reaction HI* → H* + I* on Rh(111) precovered with 1.9 (EtCp) per nm², slab cell with a surface area of 1.57 nm² / r2SCAN+rVV10//rev-vdW-DF2 (remark: the same calculation in rev-vdW-DF2 missed its lab check on clean surfaces' barriers; any barrier to entering the layer is left out; the saddle is mainly another motion than the bond's breaking; the slab's lower magnetic state isn't used) / TS energy vs. gas-phase reactant -0.57 eV
Ga2O3 (space group C2/m), cleavage on the (111) plane, β-gallia-type structure, axes b < c < a, β = 104°, cut between atomic planes 1.16 Å apart, with O outermost on both sides / r2SCAN+rVV10 on r2SCAN geometries (remark: not checked against measurements; a lower structure may be missing) / relaxed work of separation W_sep in the 1×1 surface cell (both surfaces combined) 3.49 J/m²
rupture of the Si–N linkage of Si(CH₃)(OH)₂-NHSiH₃ (a molecular model of SiCN) on attack by HF together with HCl in water, reactants plus 3 explicit H2O, preformed etchant complex conc. 1 M, associative mechanism / PBE0-D3(BJ)/SMD//B3LYP-D4 (remark: this method missed its lab check; ωB97M-V's Si-N barriers are far below those from measured etch rates) / overall free-energy barrier ΔG‡ (25 °C, largest climb from the reactants or any earlier minimum) 31.8 kJ/mol / log10(k_Eyring/s⁻¹) per bond at 25 °C with 1 mol/L pre-associated etchant 7.2
individual nickel atom adsorbed on the (0001) surface of ruthenium under an equibiaxial compressive strain of 3% / transition-state theory on RPBE with r2SCAN+rVV10's prefactor (remark: not checked against measurements) / per-path rate constant for hopping in the lowest-barrier direction at 25 °C 3.8e+09 s⁻¹ / per-path rate constant for hopping in the lowest-barrier direction at 100 °C 1.5e+10 s⁻¹ / per-path rate constant for hopping in the lowest-barrier direction at 250 °C 7.4e+10 s⁻¹ / per-path rate constant for hopping in the lowest-barrier direction at 400 °C 1.8e+11 s⁻¹
post-reaction complex for the gas-phase ligand metathesis Ti(CH₃)I₃ + Al(CH₃)₃ → Ti(CH₃)₂I₂ + Al(CH₃)₂I, spin singlet / ωB97X-D3(BJ) / aluminum–iodine distance for the bond that the reaction forms 2.63 angstrom / Mayer bond order of the new Al–I bond made by the reaction 0.60
InAlP₂ (P-4m2) with 3.12% Ge substitution for P (6.8×10²⁰ cm⁻³), long-range-ordered alloy, regularly spaced neutral dopants, constrained to the pristine r2SCAN cell, no SO coupling / DFT (r2SCAN) (remark: not checked against measurements) / net magnetisation per impurity atom 0.99 μ_B / magnetic moment of the germanium atom 0.18 μ_B / moment carried by the atoms neighbouring germanium 0.11 μ_B
added Ge atom in a-Si₄O₅N₂, charge state +2, E_F at midgap, averaged over the lowest-energy site of each cell / HSE06 on r2SCAN geometries (remark: not checked against measurements; a learned potential made the glass) / solution energy (atomic Ge reference) -1.16 eV
hexagonal La2O3 (space group P-3m1), Si on La's site next to interstitial O, charge 0, spin 1/2, about C1 symmetry, nucleus: La with 7 O at 2.37 to 2.72 Å, 2.49 Å from the atom with the most spin / r2SCAN on HSE06 geometries (remark: this charge is never the stable one; the isotropic part lacks core polarization) / ¹³⁹La Fermi contact hyperfine coupling 87.9 MHz / axial component T of the ¹³⁹La A-tensor (A∥ = a_iso + 2T) 30.3 MHz
wurtzite GaN, complex formed by Mn on the Ga site and an interstitial Li atom, charge +1, spin 2, about C1 symmetry, nucleus: Ga with 4 N at 1.93 to 1.96 Å, 3.01 Å from the atom with the most spin / hybrid DFT (HSE06) (remark: the isotropic part lacks core polarization) / ⁶⁹Ga isotropic hyperfine coupling 14.2 MHz / axial hyperfine coupling constant b of ⁶⁹Ga (with A∥ = a + 2b) 1.07 MHz
HfZrO4 (space group Pc), Al on Zr's site next to F on O's site, an ordered alloy, in its lowest form at each charge / DD-r2SCAN (remark: the supercell may bias an open shell's anisotropy; not checked against measurements) / dΔE_f/dε for (001) in-plane biaxial strain (positive in tension), q = -1, ε_F = 0 at the VBM 25 meV/% / formation energy change per unit tensile strain under [100] uniaxial stress, q = -1, E_F at the valence band maximum 15 meV/%
first transition state of Ga-N bond breaking in the aqueous etching of GaN by H₂SO₄ (modeled with the Ga(OH)₂(H₂O)-NHGa(OH)₂(H₂O) cluster), 3 further explicit waters, etchant at 1 mol/L, its parts already together, a path on which the metal first binds the new group; at this point: Ga-O forms / B3LYP-D4/C-PCM / gallium–nitrogen separation along the bond to the leaving group 1.953 angstrom / abs(ν_imag) 49 1/cm / length of the partially formed Ga-O bond 2.801 angstrom / ∠(incoming group···central atom–leaving group) 75 °
reaction Ni(tmeda)Cl2(g) + 1/2 CH3OH(g) → Ni(s) + tmeda(g) + 1/2 CO(g) + 2 HCl(g), tmeda: tetramethylethylenediamine / rev-vdW-DF2 (remark: this method missed its lab check, putting depositions too far uphill) / reaction energy without zero-point or thermal corrections 1.44 eV / reaction free energy ΔG(T = 200 °C, p_i = 1 bar for each gas) -0.37 eV / reaction free energy ΔG(T = 300 °C, p_i = 1 bar for each gas) -0.68 eV / reaction free energy ΔG(T = 400 °C, p_i = 1 bar for each gas) -0.99 eV
hexagonal Co(4-1-30) slab (space group P6₃/mmc), unreconstructed stepped surface, (10-10) terraces with closely spaced top two planes, edge termination second lowest in PBEsol energy, with 5-fold coordinated Co as its least coordinated atom / LDA on rescaled PBEsol geometries (remark: not checked against measurements) / surface energy 3.41 J/m²; vs experiment: Co (Fm-3m): mean surface energy = 2.282 J/m² (high temperature, near melting point)
hexagonal Ti₂AlN (space group P6₃/mmc), O hopping between interstitial positions, highest-D direction, (001) in-plane / PBEsol + harmonic transition-state theory on rescaled r2SCAN geometries and vibrations (remark: not checked against measurements; one saddle of the network is mostly a move of host atoms, with an assumed prefactor) / log10 diffusivity (m²/s, T = 100 °C) -27.6 / log10 diffusivity (m²/s, T = 400 °C) -17.9 / log10 diffusivity (m²/s, T = 800 °C) -13.3 / apparent activation energy of the diffusion coefficient at 400 °C 1.61 eV / log₁₀ of the diffusivity prefactor in m²/s at 400 °C -5.8
clean (100) surface of TiN, Si atom (in SiH3; bonded to 3 H, and to 2 Ti of the surface) of the adsorbed product of the step SiH3(NiPr2) → SiH3* + NiPr2*, at a coverage of 0.86/nm² / r2SCAN on r2SCAN+rVV10 geometries (remark: the product may have lower forms) / atoms-in-molecules (AIM) charge on Si in the ground state 1.47 e / Bader charge of Si with the core hole (hole charge included) 0.91 e / change in adsorbate Bader electron population from the ground state to the core-hole state (overestimates electron transfer) 0.67
GaAs(110), with one OH on each top Ga and one H on each top As, reaction O-H* + SiH3(NiPr2) → O-SiH3* + HNiPr2 (first ligand exchange), 1.35 nm² cell / r2SCAN+rVV10 / R(H-N) in the transition-state geometry, new bond 1.21 angstrom / R(Si-O) in the transition-state geometry, new bond 2.28 angstrom / d(O–H) at the TS (bond cleaved) 1.28 angstrom / d(Si–N) at the TS (bond cleaved) 1.84 angstrom / lower-bound estimate of the transition structure's imaginary frequency 878 1/cm
alpha-Al₂O₃ (space group R-3c), complex formed by La on the Al site and an O interstitial, defect charge of -2 / DFT (r2SCAN) (remark: such values missed their lab check) / O 1s initial-state CLS (binding-energy scale, perfect-crystal reference) of one atom at a distance of 3.8 Å from the defect centre -1.96 eV / O 1s initial-state CLS (binding-energy scale, perfect-crystal reference) of one atom at a distance of 4.0 Å from the defect centre -1.09 eV / O 1s initial-state CLS (binding-energy scale, perfect-crystal reference) of one atom at a distance of 4.3 Å from the defect centre -0.77 eV / O 1s initial-state CLS (binding-energy scale, perfect-crystal reference) of one atom at a distance of 5.0 Å from the defect centre -0.82 eV / O 1s initial-state CLS (binding-energy scale, perfect-crystal reference) of one atom at a distance of 5.5 Å from the defect centre -1.01 eV
interstitial H in amorphous In-W oxide (In:W = 14:1), 156-atom sample no. 4, Fermi level at the conduction band minimum, against ½H2 / hybrid DFT (HSE06) (remark: a learned potential made the glass; not checked against measurements; the trap may ionise in a larger cell; includes a lasting rearrangement of the glass) / defect formation energy at the lowest-energy site (q = -1, OH beside two trapped electrons) -0.10 eV
amorphous Al₂O₃ capped with amorphous ZrO₂, O atom (bonded to 1 Al at 1.82 Å and 2 Zr at 2.09 to 2.11 Å; 2.4 Å from the defect's centre; at the interface) at an O vacancy (charge +1; spin moment 1 μB; 1.8 Å into the amorphous ZrO2 from the interface) in a stack / r2SCAN ΔSCF on HSE06 geometries (remark: atoms' shifts narrowly missed their lab check; one small model of the interface; the mean of any spin-split line) / O 1s core-level shift with respect to the mean binding energy in the interior of a-ZrO₂ without the defect 0.75 eV
orthorhombic Ni₂Si (space group Pnma), structure type Co₂Si, b < a < c, shear plane (010), shear direction [001], all other σ_ij = 0 / DFT (r2SCAN) / strain along the plane normal under 21% shear 4.4 % / strain along the plane normal under 24.5% shear 5.6 %
isolated B adatom on Pd(100) / transition-state theory on r2SCAN+rVV10 with PBEsol's prefactor (remark: this method missed its lab check on barriers; the saddle lies beneath the surface; the slab's magnetism may be an artefact) / per-path rate constant for hopping in the lowest-barrier direction at 25 °C 0.0064 s⁻¹ / per-path rate constant for hopping in the lowest-barrier direction at 100 °C 7.7 s⁻¹ / per-path rate constant for hopping in the lowest-barrier direction at 250 °C 25000 s⁻¹ / per-path rate constant for hopping in the lowest-barrier direction at 400 °C 2.3e+06 s⁻¹
WZ Al₀.₈₆B₀.₁₄N(0001) between N-terminated MoN(0001) plates with no voltage across them, 8 cation layers thick, ordered alloy with zigzag minority-cation chains, NiAs-type MoN strained to match the film, abrupt interfaces, single domain / r2SCAN+rVV10 (remark: not checked against measurements) / minor principal strain imposed on the electrode to fit the film (positive in tension) -6.4 % / maximum in-plane principal strain applied to the electrode to match the film (positive for tension) -6.1 %
adsorbed HCOO on Ir(100) / RPBE//rev-vdW-DF2 (remark: the same calculation in rev-vdW-DF2 missed its lab check) / formation energy referenced to gas-phase H₂O, CH₄ and H₂ 1.82 eV
amorphous InGaZnO₄ surface carrying 6.9 × 10¹⁴ OH/cm², band of the rock of CH3 bonded to C (the 2nd highest in wavenumber of 3 such; 2 modes per cell) at the reacting site before the step O-SiH2(NHtBu)* + H2O → O-SiH2(OH)* + tBuNH2 (earlier: SiH2(NHtBu)2 binds at O-H and loses NHtBu as tBuNH2), 1.2 nm² per periodic cell / rev-vdW-DF2 (remark: not checked against measurements; one small patch, and a learned potential made the glass) / surface-normal component of the infrared intensity per cell 1.4 km/mol
the reaction CH2CHCH* → CHCHCH* + H* on Al-terminated Ni2Al3(10-11) / RPBE//rev-vdW-DF2 (remark: not checked against measurements) / ΔE_rxn (species adsorbed separately) -0.08 eV
oxygen vacancy (V_O) close to the interface between amorphous La₂O₃ and amorphous SiO₂, d_int = 0.5 Å (in a-La₂O₃, from interface #1) / hybrid DFT (HSE06) (remark: one site in one model; a nearby site is lower; a lower state of another sort isn't counted; a lower structure may be missing; this method missed its lab check) / E(+2/+1) − E_V, with E_V of amorphous La₂O₃ 1.19 eV
H-saturated Si(110) (one H per surface Si) after addition of 9.6 H/nm², recoil ejection of SiH3 from the surface, single trajectory, recoil energy 8.292 eV, whole SiH₃ group kicked along the outward surface normal, 1 Si–Si bond to the surface, group's Si atom 2.44 Å below the topmost atom, 1.25 nm² cell, 0 K / r2SCAN molecular dynamics / mag. moment on the SiH₃ (atomic spheres, 53.9 fs) 0.00 μ_B / mag. moment on the SiH₃ (atomic spheres, 62.84 fs) 0.00 μ_B / mag. moment on the SiH₃ (atomic spheres, 71.94 fs) 0.00 μ_B / mag. moment on the SiH₃ (atomic spheres, 82.04 fs) 0.00 μ_B / mag. moment on the SiH₃ (atomic spheres, 92.64 fs) 0.20 μ_B / mag. moment on the SiH₃ (atomic spheres, 104.45 fs) 0.23 μ_B
OH/NH-terminated β-Si₃N₄(0001) with 6.0 OH nm⁻² and 6.0 NH nm⁻², C atom (in C12H33HfN4; bonded to 3 H and C; one of 4 alike) of reacted Hf(NEtMe)4 (turned into C12H33HfN4 (with H from the slab, on O)), at a coverage of 0.67/nm² / r2SCAN ΔSCF on r2SCAN+rVV10 geometries (remark: its lab check passed, but had no case like this; the surface is metastable, as it has a lower form; other products may be lower) / binding energy E_b of the carbon 1s level with respect to the vacuum level of the surface without adsorbates (calibrated to one measured line) 290.40 eV
amorphous In-Zn-O with In:Zn = 1:2, Zn atom (bonded to 4 O; 2.46 Å from the defect) at interstitial H (charge +1; as a hydroxyl; nearest metals Zn at 2.4 Å, Zn at 2.4 Å, Zn at 2.5 Å, Zn at 2.6 Å and In at 2.6 Å) / HSE06 on r2SCAN geometries (remark: such values missed their lab check; a learned potential made the glass) / nuclear quadrupole coupling constant C_Q of ⁶⁷Zn -22.3 MHz
Si(001)/SiO₂/HfO₂ stack, Si atom (bonded to 1 F at 1.60 Å, 1 O at 1.62 Å and 2 Si at 2.33 to 2.34 Å; bonded to the added F; 0.5 Å into the Si from the Si/SiO2 interface at the channel's lower face) at a Si dangling bond (backed by two Si and one O) with added F (charge 0; 0.1 Å into the amorphous SiO2 from the Si/SiO2 interface at the channel's lower face) in a stack / HSE06 ΔSCF (remark: atoms' shifts narrowly missed their lab check; one small model of the interface; the frozen core made Si's shifts 12% too large in test molecules) / change in the same atom's Si 2p binding energy on introducing the defect 0.86 eV
shorted metal/Zn₀.₆₇Mg₀.₃₃O/metal structure ((0001)-oriented wurtzite film, Zr(0001) electrodes), 8 cation planes, ordered zigzag-chain alloy, hcp Zr strained to match the film, single-domain, plane count beginning at the interface the polarization points away from / r2SCAN+rVV10 (remark: not checked against measurements; an interface reacted) / local cation–anion polar displacement normal to the interface at cation plane 1 2.74 angstrom / local cation–anion polar displacement normal to the interface at cation plane 2 0.64 angstrom / local cation–anion polar displacement normal to the interface at cation plane 3 0.64 angstrom / local cation–anion polar displacement normal to the interface at cation plane 4 0.63 angstrom / local cation–anion polar displacement normal to the interface at cation plane 5 0.63 angstrom / local cation–anion polar displacement normal to the interface at cation plane 6 0.62 angstrom
the reaction RuCp2* → Ru(cyclo[CCHCHCHCH])(Cp)* + H* on Al-terminated RuAl(100) precovered with 3.1 CH3CH(CH2)CH3 per nm², 1.61 nm² cell / r2SCAN+rVV10//rev-vdW-DF2 (remark: the same calculation in rev-vdW-DF2 missed its lab check on clean surfaces' barriers; the saddle has no imaginary mode on a rigid slab) / reaction barrier measured from the adsorbed reactant 1.35 eV / TS energy vs. gas-phase reactant 0.64 eV / TS energy shift, covered minus clean surface, gas-referenced 0.20 eV